First-principles data

| Formula | Symmetry | Case | Method | Remark | Result | observed |
|---|---|---|---|---|---|---|
| NiCoC2O6 | R-3, #148 | - | LDA | - | DOS within ~0.2 eV of E_F 0.642 states/eV per atom; highest spin moment of any atom 2.556 μ_B | - |
| AlF3 | Pm-3m, #221 | relaxed from the R32 structure | LDA | doubtful: it includes the strain energy of another functional's geometry | energy per atom referenced to the Pm-3m structure -0.01 meV atom⁻¹ | - |
| HfTaCN | P4/mmm, #123 | - | r2SCAN | doubtful: it includes the strain energy of another functional's geometry | heat of formation -1.31 eV atom⁻¹ | - |
| Nb3V2CN4 | R-3m, #166 | - | LDA | - | average volume per atom 9.6 A^3/atom | - |
| ZrTi5N6 | C2/m | +2.4% uniaxial strain along [100] | PBE | - | average volume per atom 10.2 A^3/atom | - |
| Co2NiGaN | P4/mmm | - | BLYP | - | heat of formation -0.09 eV atom⁻¹ | - |
| YCrO3 | Pnma, #62 | -1.5% (001) biaxial strain | PBEsol | not the ground state | average volume per atom 10.6 A^3/atom | - |
| w-BN | P63mc, #186 | +3% equibiaxial strain in (0001), other strain components zero | r2SCAN | - | static relative permittivity 7.2 | unstrained BN (cubic): static permittivity 7.1 (polycrystal, 298 K, hot-pressed compact of crystallites, infrared reflectivity oscillator analysis) |
| RuCuAl2 | Amm2 | - | PET-OMat-S (machine-learned potential) | - | wavenumber of the lowest-lying optical phonon at the Brillouin zone centre (negative if imaginary) 95.50 cm^-1 | - |
| PbSi6C7 | R3m, #160 | - | GFN1-xTB (tight binding) | - | hole effective mass (harmonic mean over directions) 1.562 mₑ | - |
| Mn4HgPb | P-6m2, #187 | -2.4% (10-10) biaxial strain | PBEsol | - | DOS within ~0.2 eV of E_F 0.942 states/eV per atom; spin polarization P close to the Fermi level 15.74 %; highest spin moment of any atom 3.314 μ_B; mean in-plane stress (negative in compression) -3.210 GPa | - |
| Sr2ZrVS6 | P-3m1 | - | SevenNet-0 (machine-learned potential) | - | C11 62.87 GPa; C12 35.58 GPa; C13 19.94 GPa; C33 84.48 GPa; C44 -10.25 GPa | - |